DFT results

DFT-HSE06 gives beryllium incorporated on the aluminum sublattice (Be_Al) in sapphire (alumina) (net spin 2 μB at charge +1 and 1 μB at charge 0) (remark: from an extrapolated curve; such values missed their lab check) a reorganization energy in charge state +1, from the optimized geometry of charge state 0 of 1.18 eV and a HR factor, q = +1, starting at the q = 0 geometry of 17.
DFT-r2SCAN gives sulfur incorporated on the oxygen sublattice (S_O) in α-quartz germanium dioxide [P3_121] (net spin 0 μB at charge +2 and 1 μB at charge +1, in a metastable form at charge +2) (remark: the same atoms are lower as another defect; such values missed their lab check) a reorganization energy in charge state +1, from the optimized geometry of charge state +2 of 2.98 eV.
DD-r²SCAN predicts that a pair made of substitutional aluminum and interstitial carbon (Al_Si–C_i) in silicon (net spin 0 μB at charge +1 and 1 μB at charge 0, in a metastable form at charge 0) (remark: it has rearranged away from the named sites; the same atoms are lower as another defect; such values missed their lab check) has a reorganization energy in charge state +1, from the optimized geometry of charge state 0 of 0.05 eV, a HR factor, q = +1, starting at the q = 0 geometry of 1.8, an effective phonon energy ħΩ in charge state +1, along the +1/0 configuration coordinate of 25 meV, a reorganization energy in charge state 0, from the optimized geometry of charge state +1 of 0.05 eV, a HR factor, q = 0, starting at the q = +1 geometry of 1.9 and an effective phonon energy ħΩ in charge state 0, along the +1/0 configuration coordinate of 27 meV.
DFT-r2SCAN gives Y on Zr's site next to interstitial H in HfZrO4 [Pc] (net spin 0 μB at charge 0 and 1 μB at charge -1) (remark: one charge is never the lowest (negative U); one charge would lose its carrier to a band; from an extrapolated curve; such values missed their lab check) a reorganization energy in charge state -1, from the optimized geometry of charge state 0 of 1.01 eV and a HR factor, q = -1, starting at the q = 0 geometry of 22.
HISS predicts that a pair made of boron incorporated on the silicon sublattice and magnesium incorporated on the silicon sublattice (B_Si–Mg_Si) in 4H-silicon carbide (on the quasi-cubic site of Si and the quasi-cubic site of Si, net spin 2 μB at charge +1 and 3 μB at charge 0) (remark: the spin is unsure; a lower electronic state was found; such values missed their lab check) has a reorganization energy in charge state +1, from the optimized geometry of charge state 0 of 0.68 eV, a HR factor, q = +1, starting at the q = 0 geometry of 12, an effective phonon energy ħΩ in charge state +1, along the +1/0 configuration coordinate of 52 meV, a reorganization energy in charge state 0, from the optimized geometry of charge state +1 of 2.45 eV, a HR factor, q = 0, starting at the q = +1 geometry of 34 and an effective phonon energy ħΩ in charge state 0, along the +1/0 configuration coordinate of 71 meV.
HISS predicts that rhenium incorporated on the titanium sublattice (Re_Ti) in rutile (titanium dioxide) (net spin 0 μB at charge +3 and 1 μB at charge +2) (remark: depends on the cell's size; such values missed their lab check) has a reorganization energy in charge state +3, from the optimized geometry of charge state +2 of 1.10 eV, a HR factor, q = +3, starting at the q = +2 geometry of 22, an effective phonon energy ħΩ in charge state +3, along the +3/+2 configuration coordinate of 43 meV, a reorganization energy in charge state +2, from the optimized geometry of charge state +3 of 1.08 eV, a HR factor, q = +2, starting at the q = +3 geometry of 24 and an effective phonon energy ħΩ in charge state +2, along the +3/+2 configuration coordinate of 38 meV.
DFT-r2SCAN predicts that interstitial platinum (Pt_i) in gallium arsenide (net spin 1 μB at charge +1 and 0 μB at charge 0) (remark: from an extrapolated curve; such values missed their lab check) has a reorganization energy in charge state +1, from the optimized geometry of charge state 0 of 0.12 eV and a HR factor, q = +1, starting at the q = 0 geometry of 14.
DD-r²SCAN gives beryllium incorporated on the aluminum sublattice (Be_Al) in aluminum nitride (net spin 1 μB at charge 0 and 0 μB at charge -1) (remark: from an extrapolated curve; such values missed their lab check) a reorganization energy in charge state 0, from the optimized geometry of charge state -1 of 1.30 eV and a HR factor, q = 0, starting at the q = -1 geometry of 24.
DFT-HSE06 predicts that substitutional gold (Au_C) in cubic diamond (carbon) (net spin 1 μB at charge +2 and 2 μB at charge +1) (remark: the spin is unsure; such values missed their lab check) has a reorganization energy in charge state +2, from the optimized geometry of charge state +1 of 0.20 eV, a HR factor, q = +2, starting at the q = +1 geometry of 6.9, an effective phonon energy ħΩ in charge state +2, along the +2/+1 configuration coordinate of 29 meV, a reorganization energy in charge state +1, from the optimized geometry of charge state +2 of 0.18 eV, a HR factor, q = +1, starting at the q = +2 geometry of 6.3 and an effective phonon energy ħΩ in charge state +1, along the +2/+1 configuration coordinate of 29 meV.
DFT-HSE06 gives a pair made of boron incorporated on the silicon sublattice and carbon incorporated on the nitrogen sublattice (B_Si–C_N) in β-silicon nitride (on the N site with 3 Si neighbours at a mean 1.73 Å, net spin 0 μB at charge +2 and 1 μB at charge +1) (remark: such values missed their lab check) a reorganization energy in charge state +2, from the optimized geometry of charge state +1 of 0.93 eV, a HR factor, q = +2, starting at the q = +1 geometry of 25, an effective phonon energy ħΩ in charge state +2, along the +2/+1 configuration coordinate of 31 meV, a reorganization energy in charge state +1, from the optimized geometry of charge state +2 of 2.10 eV, a HR factor, q = +1, starting at the q = +2 geometry of 35 and an effective phonon energy ħΩ in charge state +1, along the +2/+1 configuration coordinate of 57 meV.
DD-r²SCAN gives a pair made of magnesium incorporated on the silicon sublattice and a missing oxygen atom (Mg_Si–v_O) in α-quartz silica (net spin 1 μB at charge -1 and 0 μB at charge -2, in a metastable form at charge -2) (remark: such values missed their lab check) a reorganization energy in charge state -1, from the optimized geometry of charge state -2 of 1.79 eV, a HR factor, q = -1, starting at the q = -2 geometry of 46, an effective phonon energy ħΩ in charge state -1, along the -1/-2 configuration coordinate of 33 meV, a reorganization energy in charge state -2, from the optimized geometry of charge state -1 of 2.00 eV, a HR factor, q = -2, starting at the q = -1 geometry of 40 and an effective phonon energy ħΩ in charge state -2, along the -1/-2 configuration coordinate of 44 meV.
DFT-HSE06 gives Te on O's site in wurtzite ZnO [P63mc] (net spin 0 μB at charge +4 and 1 μB at charge +3, in a metastable form at charge +3) (remark: the same atoms are lower as another defect; a lower electronic state was found; one charge is never the lowest (negative U); an unsure charge correction; such values missed their lab check) a reorganization energy in charge state +4, from the optimized geometry of charge state +3 of 1.81 eV and a reorganization energy in charge state +3, from the optimized geometry of charge state +4 of 1.25 eV.
DFT-HSE06 gives sodium incorporated on the magnesium sublattice (Na_Mg) in magnesium oxide (net spin 1 μB at charge 0 and 0 μB at charge -1) (remark: from an extrapolated curve; such values missed their lab check) a reorganization energy in charge state 0, from the optimized geometry of charge state -1 of 0.88 eV and a HR factor, q = 0, starting at the q = -1 geometry of 15.
DFT-HSE06 gives a missing cadmium atom (v_Cd) in cadmium telluride (net spin 1 μB at charge -1 and 0 μB at charge -2) (remark: one charge is never the lowest (negative U); from an extrapolated curve; such values missed their lab check) a reorganization energy in charge state -1, from the optimized geometry of charge state -2 of 0.17 eV and a HR factor, q = -1, starting at the q = -2 geometry of 25.
DFT-r2SCAN predicts that a native oxygen interstitial (O_i) in monoclinic gallium oxide (net spin 1 μB at charge -1 and 0 μB at charge -2, in a metastable form at charge -2) (remark: one charge is never the lowest (negative U); a lower electronic state was found; such values missed their lab check) has a reorganization energy in charge state -1, from the optimized geometry of charge state -2 of 1.61 eV, a HR factor, q = -1, starting at the q = -2 geometry of 59, an effective phonon energy ħΩ in charge state -1, along the -1/-2 configuration coordinate of 24 meV, a reorganization energy in charge state -2, from the optimized geometry of charge state -1 of 1.89 eV, a HR factor, q = -2, starting at the q = -1 geometry of 52 and an effective phonon energy ħΩ in charge state -2, along the -1/-2 configuration coordinate of 33 meV.
DFT-r2SCAN gives Mg on Zn's site next to Zn on Ga's site in InGaZnO4 [P2/m] (with its cations ordered, net spin 1 μB at charge 0 and 0 μB at charge -1) (remark: from an extrapolated curve; such values missed their lab check) a reorganization energy in charge state 0, from the optimized geometry of charge state -1 of 0.37 eV and a HR factor, q = 0, starting at the q = -1 geometry of 7.7.